First-principles data

transition-state theory on rev-vdW-DF2//r²SCAN+rVV10 predicts that the etch step (*O)(*Si)(*SiH)SiH + HCl(g) → (*Si)(*SiH)SiHCl + *OH (HCl breaking the Si-O back bond; O inserted in one of its back bonds) on Si(100)-(2×1), with one H on each dimer atom (1.18 nm² cell) (remark: r2SCAN+rVV10 missed its lab check on barriers) has a log10 of the rate of crossing the barrier in s⁻¹ (from the gas at 1 Torr, per free site, 25 °C) of -9.6, a log10 of the rate of crossing the barrier in s⁻¹ (from the gas at 1 Torr, per free site, 250 °C) of -4.4, a log10 of the rate of crossing the barrier in s⁻¹ (from the gas at 1 Torr, per free site, 600 °C) of -1.6, a log10 of the rate constant of crossing the barrier in s⁻¹ (from the adsorbed state, 25 °C) of -4.9, a log10 of the rate constant of crossing the barrier in s⁻¹ (from the adsorbed state, 250 °C) of 2.2 and a log10 of the rate constant of crossing the barrier in s⁻¹ (from the adsorbed state, 600 °C) of 6.0.
transition-state theory on HSE06-D3(BJ)//r²SCAN+rVV10 with a CCSD(T) cluster correction gives the etch step (*O)SiF3 + MeOH(g) → *OH + SiF3(OCH3)(g) (MeOH breaking the last Si-O back bond; once the site has reacted with 2 HF) on amorphous SiO$_{2}$ with a surface OH density of 4.1 nm⁻² (at the Si that starts bonded to F at 1.56, F at 1.57, F at 1.57 and O at 1.60 Å, whose 1.60 Å bond breaks, 1.45 nm² cell) (remark: r2SCAN+rVV10 missed its lab check on barriers; one patch of a glass that a learned potential made; one site of one small amorphous model; the surface is metastable, as it has a lower form) a log10 of the rate of crossing the barrier in s⁻¹ (from the gas at 1 Torr, per free site, 25 °C) of -10.1, a log10 of the rate of crossing the barrier in s⁻¹ (from the gas at 1 Torr, per free site, 250 °C) of -5.3, a log10 of the rate of crossing the barrier in s⁻¹ (from the gas at 1 Torr, per free site, 600 °C) of -2.6, a log10 of the rate constant of crossing the barrier in s⁻¹ (from the adsorbed state, 25 °C) of -7.1, a log10 of the rate constant of crossing the barrier in s⁻¹ (from the adsorbed state, 250 °C) of 1.8 and a log10 of the rate constant of crossing the barrier in s⁻¹ (from the adsorbed state, 600 °C) of 6.6.
transition-state theory on HSE06-D3(BJ)//r²SCAN+rVV10 predicts that the reaction GeH2(g) + Cl* → GeH2Cl* (insertion in a surface bond) at a surface Ge atom next to Ge on Cl-covered Si(001)-2×1 (2.36 nm² cell) (remark: not checked against measurements; a barrierless path may exist) has a log10 of the rate of crossing the barrier in s⁻¹ (from the gas at 1 Torr, per free site, 600 °C) of 4.1, a log10 of the rate of crossing the barrier in s⁻¹ (from the gas at 1 Torr, per free site, 800 °C) of 3.7, a log10 of the rate of crossing the barrier in s⁻¹ (from the gas at 1 Torr, per free site, 1000 °C) of 3.5, a log10 of the rate constant of crossing the barrier in s⁻¹ (from the adsorbed state, 400 °C) of 11.8, a log10 of the rate constant of crossing the barrier in s⁻¹ (from the adsorbed state, 600 °C) of 12.0 and a log10 of the rate constant of crossing the barrier in s⁻¹ (from the adsorbed state, 800 °C) of 12.0.